Computed values

With MS2, we obtain for Au3Cu [Pm-3m] (+2.4% shear strain between [110] and [001]) an E(ε) − E(0) of 0.539 meV/atom and a τ of 0.895 GPa.